At the r²SCAN+rVV10 level, an atomically thin sheet of CuSn3O4 [#25] (1-layer) shows a cleavage energy of 0.39 J/m2.
At the r²SCAN+rVV10 level, the (1 0 0) TaWMo surface [#107] (6.4 Å slab) shows a work function of 4.39 eV.
According to DFT-PBEsol, IrNi2Cu2Al5 [#8] has a density of states N(E) averaged over approximately E_F ± 0.4 eV of 0.355 states/eV per atom.
At the EAM (force field) level, the (1 0 0) FeCoNi surface [#107] (3.7 Å slab) shows a specific surface energy of 2.04 J/m2.
According to DFT-PBEsol, TaNb3O10 [#8] has a ρ_calc of 5.346 g/cm³, a ⟨d_NN⟩ of 1.926 Å, a lattice constant a of 7.664 Å, a b lattice parameter of 7.710 Å, a lattice parameter c of 6.795 Å and an angle β between the conventional lattice vectors a and c of 106.5 °.
According to DFT-PBE, sodium metaaluminate [#92] has a conduction-band effective mass of 0.43 mₑ.
At the DFT-PBE level, Li2BiNbO6 [R-3] (remark: doubtful: it includes the strain energy of another functional's geometry) shows an enthalpy of formation of -1.85 eV atom⁻¹.
According to DFT-PBE, Cs2KScH6 [#225] has a relative permittivity ε_r (electronic contribution, averaged over directions) of 3.210.